Calculated properties

- delafossite PdCoO2 (R-3m): r2SCAN-L DOS near E_F (about ±0.2 eV) 0.148 states/eV per atom
- monoclinic Bi1 Cu3 Se4 (C2/m): PBEsol atomic volume 19.8 Å^3/atom
- monoclinic Bi1 S4 Ta1 (P2/m): HSE06+D3(BJ) atomic volume 22.0 Å^3/atom
- cubic Ge2 In2 O7 (Fd-3m), (111) biaxial strain, ε = -0.75%: PBEsol m_e* 0.19 m0
- tetragonal ordered Ca3Sn0.5Si0.5O (P4/mmm), (110) biaxial strain, ε = -1.2%: SevenNet-l3i5 (machine-learned potential) ΔE vs. the undeformed cell 2.193 meV/atom, mean in-plane stress (negative in compression) -1.383 GPa
- monoclinic Ba2 Ir3 O8 (C2/m): LDA (remark: doubtful: it includes the strain energy of another functional's geometry) E_f -1.88 eV/atom
- WMn2Al (P4/mmm): MACE-MPA-0 (machine-learned potential) atomic volume 12.9 Å^3/atom
- GeAt2 (P63mc): LDA calculated energy gap 1.15 eV
- cubic K2 S6 Ta1 Zr1 (Fm-3m): HSE06 E_f -1.19 eV/atom
- tetragonal In1 Mn1 Pt6 (P4/mmm): SCAN reflectance (589 nm) 59.87 %, n(589 nm) 3.637, extinction coefficient k at 589 nm 3.841, n(193 nm) 1.669, extinction coefficient k at 193 nm 1.626
- orthorhombic Al5 As1 Ga1 P5 (Pmm2), shear strain of +6.75% between the [001] and [010] directions: r²SCAN m_e* 0.33 m0
- rhombohedral C5 Ti1 V4 (R-3m), (0001) biaxial strain, ε = -2%: HSE06 calculated energy gap 0.00 eV